Computed values

We ran DFT-r2SCAN on triclinic Al4AuAg3S2Te6 in P1 and found that its directionally averaged hole effective mass (harmonic mean) is 0.301 m_e.

We ran DFT-r2SCAN on NaLiH2Se2 in Pnn2 and found that its directionally averaged hole effective mass (harmonic mean) is 1.040 m_e and its highest Γ-point phonon frequency of the simulation cell is 2397 cm⁻¹.

We ran DFT (LDA) on monoclinic InSb3S6 in P21/m and found that its directionally averaged hole effective mass (harmonic mean) is 0.986 m_e.

We ran MS1 on monoclinic HgCd2Mg2SeTe4 in Cm and found that its directionally averaged hole effective mass (harmonic mean) is 0.265 m_e and its E_mix (ref. Cd4HgSeTe4 and Mg4HgSeTe4, both Imm2) is 1.120 meV per atom.

When tetragonal AcLi2BS4 in I-42m is calculated with MS0, the directionally averaged hole effective mass (harmonic mean) is 0.803 m_e.

We ran PBEsol+D3(BJ) on Ba8SiGeBr8 in P-1 (remark: doubtful) and found that its directionally averaged hole effective mass (harmonic mean) is 0.738 m_e.

When orthorhombic Ta2O5 in Pbam is calculated with DFT-PBEsol, the directionally averaged hole effective mass (harmonic mean) is 4.911 m_e.

We ran rSCAN on orthorhombic Pd4Zr3SbPAs2 in Fmm2 and found that its directionally averaged hole effective mass (harmonic mean) is 0.349 m_e.

When orthorhombic ZrRb2Sb2 in Ibam is calculated with DFT-r2SCAN, the directionally averaged hole effective mass (harmonic mean) is 0.389 m_e.

We ran DFT-PBEsol on monoclinic GaAl2InAs2Sb2 in Cm and found that its directionally averaged hole effective mass (harmonic mean) is 0.131 m_e, its Voigt–Reuss–Hill shear modulus is 29.72 GPa, its Young's modulus (Voigt–Reuss–Hill average) is 75.97 GPa, its highest Γ-point phonon frequency of the simulation cell is 327.5 cm⁻¹, its E_mix (ref. InAl3As2Sb2 and InGa3As2Sb2, both Cm) is -7.593 meV per atom and its Poisson's ratio (Voigt–Reuss–Hill average) is 0.278.

We ran DFT-PBEsol on monoclinic BaSiSe3 in C2/m (remark: doubtful) and found that its directionally averaged hole effective mass (harmonic mean) is 0.759 m_e.

We ran DFT-PBEsol on monoclinic In2Tl3I5 in C2/m (remark: doubtful) and found that its directionally averaged hole effective mass (harmonic mean) is 0.295 m_e.

We ran DFT-r2SCAN on orthorhombic La2OSe2 in Cmcm (remark: doubtful) and found that its directionally averaged hole effective mass (harmonic mean) is 0.723 m_e.

When a 2D slab of orthorhombic ZrSSe in Pmn21 (5 layers) is calculated with r²SCAN+D3(BJ)-ATM, the directionally averaged hole effective mass (harmonic mean) is 0.239 m_e.

We ran vdW-DF-C09 on orthorhombic PdRb2F3Br in Amm2 (remark: doubtful) and found that its directionally averaged hole effective mass (harmonic mean) is 2.279 m_e.

When Al4GaSb3Se3 in Pmm2 is calculated with DFT-r2SCAN, the directionally averaged hole effective mass (harmonic mean) is 0.244 m_e and the E_mix (ref. Al5Sb3Se3 and Ga5Sb3Se3, both Pmm2) is -24.56 meV per atom.

When rhombohedral AgK2Fr3P2 in R-3m is calculated with DFT-r2SCAN (remark: doubtful), the directionally averaged hole effective mass (harmonic mean) is 1.192 m_e.

We ran TASK on monoclinic Hg4Mg6SeSTe8 in Pm and found that its directionally averaged hole effective mass (harmonic mean) is 0.290 m_e.

We ran DFT-PBEsol on orthorhombic ZnSi2O5 in Cmcm (remark: doubtful) and found that its directionally averaged hole effective mass (harmonic mean) is 3.210 m_e.

We ran DFT-PBEsol on monoclinic Nb2Ca2O7 in C2/m (remark: doubtful) and found that its directionally averaged hole effective mass (harmonic mean) is 1.782 m_e.

We ran r²SCAN+D4 on rhombohedral ZnCd4S4Se in R3m and found that its directionally averaged hole effective mass (harmonic mean) is 0.354 m_e.

When Bi6SeS5Te3 in Cm is calculated with r²SCAN+D3(BJ), the directionally averaged hole effective mass (harmonic mean) is 0.504 m_e and the E_mix (ref. Bi2Se2Te and Bi2S2Te, both R3m) is -2.151 meV per atom.

When orthorhombic Hf2AgCuK2S6 in Amm2 is calculated with DFT-PBEsol (remark: doubtful), the directionally averaged hole effective mass (harmonic mean) is 0.535 m_e.

When trigonal Zn6Te5S in P31m is calculated with DFT-PBEsol, the directionally averaged hole effective mass (harmonic mean) is 0.239 m_e and the E_mix (ref. ZnTe and ZnS, both P63mc) is 18.44 meV per atom.

We ran DFT-PBEsol on GaAl2B2N5 in Imm2 (remark: doubtful) and found that its directionally averaged hole effective mass (harmonic mean) is 0.688 m_e.

We ran DFT (LDA) on a 2D slab of trigonal GaInSSe in P3m1 (4 layers) and found that its directionally averaged hole effective mass (harmonic mean) is 2.667 m_e.

When monoclinic BiCuBaSe3 in P21/m is calculated with AM05 (remark: doubtful), the directionally averaged hole effective mass (harmonic mean) is 1.320 m_e.

We ran r²SCAN+D3(BJ) on a 2D slab of monoclinic MoWSSe3 in P21/m (1 layer) and found that its directionally averaged hole effective mass (harmonic mean) is 0.509 m_e.

When monoclinic Zn2CaRb2S4 in C2/m is calculated with DFT-r2SCAN (remark: doubtful), the directionally averaged hole effective mass (harmonic mean) is 1.036 m_e.

We ran DFT-r2SCAN on GeBi2Se4 in R-3m and found that its directionally averaged hole effective mass (harmonic mean) is 0.269 m_e.

When monoclinic RhAsP in P21/c is calculated with rev-vdW-DF2, the directionally averaged hole effective mass (harmonic mean) is 0.238 m_e.

We ran DFT-PBEsol on rhombohedral CdNi3O7 in R-3 and found that its directionally averaged hole effective mass (harmonic mean) is 7.228 m_e.